DFT results

formula  symmetry  system  method  remark  result
monoclinic HfO$_2$  No. 14  H$_\text{i}$–Si$_\text{Hf}$ pair, charge 0, spin 1/2, about C1 symmetry, nucleus: O with 1 H at 1.00 Å and 3 Hf at 2.16 to 2.23 Å, 2.89 Å from the atom with the most spin  r2SCAN on HSE06 geometries  this charge is never the stable one  quadrupole coupling eQVzz/h of ¹⁷O -5.50 MHz; net spin on the atom (in its Voronoi cell) 0.087 electrons
α-Al$_2$O$_3$  No. 167  Sn$_\text{Al}$, charge 0, spin 1/2, about C3 symmetry, nucleus: O with 4 Al at 1.82 to 2.00 Å, 4.21 Å from the atom with the most spin, mean of 3 alike  PBEsol on HSE06 geometries  this charge is never the stable one; the sign means little, as η is near 1  quadrupole coupling eQVzz/h of ¹⁷O -2.02 MHz